Simulation summary

With DFT-r2SCAN, we obtain for Co3Fe (space group P4/mmm) (remark: not the ground state) a net magnetic moment of 1.23 μB/atom.

With DFT (LDA), we obtain for monoclinic NiPS₃ (space group C2/m) (+1% strain along [100], no Poisson relaxation) a net magnetic moment of 0.00 μB/atom.

Calculations on hexagonal CuNi (space group P-6m2) (P = 7.5 GPa) with LDA (VWN) (remark: doubtful) yield a net magnetic moment of 0.00 μB/atom.

Calculations on hexagonal AuCo₂Sn (space group P-6m2) (FM ordering) with DFT-PBE yield a net magnetic moment of 0.59 μB/atom.

Calculations on cubic TaCo₂ (space group Fd-3m) (constrained to the TaRu₂ lattice) with DFT-PBEsol yield a net magnetic moment of 0.71 μB/atom.

Calculations on orthorhombic Na₅VO₄ (space group Pmmn) with PBE+U yield a net magnetic moment of 0.20 μB/atom.

With DFT-r2SCAN, we obtain for cubic FeCr₂S₄ (space group Fd-3m) (P = 5 GPa) a net magnetic moment of 0.29 μB/atom. When FeCr2S4 (spinel, Fd-3m) at ambient pressure is measured, the saturation moment per atom is 0.214 μB.

Calculations on hexagonal Ti₃CrMo₂N₆ (space group P-6) (under biaxial strain of +1.5% in the (0001) plane) with DFT-PBEsol yield a net magnetic moment of 0.04 μB/atom.

Calculations on monoclinic NaCrO₂ (space group C2/m) (applied [010]–[001] shear of +3.38%) with DFT-r2SCAN yield a net magnetic moment of 0.00 μB/atom.

With DFT-PBEsol, we obtain for trigonal Co₂Cu (space group P-3m1) a net magnetic moment of 1.06 μB/atom.

With DFT-PBE, we obtain for trigonal W₃VS₅Se₃ (space group P3m1) a net magnetic moment of 0.07 μB/atom.

Calculations on cubic NiO (space group Fm-3m) (under biaxial strain of -0.75% in the (001) plane) with DFT (LDA) (remark: not the ground state) yield a net magnetic moment of 0.00 μB/atom.

Calculations on monoclinic Sc₂BiFeO₆ (space group Cm) with DFT-PBE yield a net magnetic moment of 0.50 μB/atom.

With DFT-PBEsol, we obtain for tetragonal VRuNiSi (space group I-4m2) (P = 16 GPa) a net magnetic moment of 0.29 μB/atom.

Calculations on trigonal Mn₂Zn₂Nb₂O₉ (space group P-3c1) with PBE+U yield a net magnetic moment of 0.00 μB/atom.

With DFT-PBEsol, we obtain for orthorhombic Mn₂PtNi₅ (space group Pmmm) (under uniaxial strain of +2% in the [100] direction) a net magnetic moment of 1.17 μB/atom.

With DFT-r2SCAN, we obtain for monoclinic TaMnGe₄ (space group C2/m) (under uniaxial strain of +2.4% in the [010] direction) a net magnetic moment of 0.36 μB/atom.

With DFT-r2SCAN, we obtain for tetragonal MnCoNi₆ (space group P4/mmm) a net magnetic moment of 1.27 μB/atom.

Calculations on cubic CuIn₂O₄ (space group Fd-3m) with HSEsol yield a net magnetic moment of 0.14 μB/atom.

With DFT-PBEsol, we obtain for Li2NiTiS4 (space group P2/m) (+1% uniaxial strain along [001]) a net magnetic moment of 0.04 μB/atom.

With DFT-r2SCAN, we obtain for calcite-type NiCO₃ (under biaxial strain of +0.5% in the (0001) plane) a net magnetic moment of 0.00 μB/atom.

With DFT (LDA), we obtain for cubic CrRu₂Al (space group Fm-3m) (constrained to the CrFe₂Al lattice) a net magnetic moment of 0.13 μB/atom.

With revTPSS, we obtain for orthorhombic Sr₂ZrRuO₆ (space group Pmna) a net magnetic moment of 0.20 μB/atom.

Calculations on Bi2FeNiO6 (space group R3) (+2.25% uniaxial strain along [0001], other dimensions held) with DFT-PBEsol yield a net magnetic moment of 0.40 μB/atom.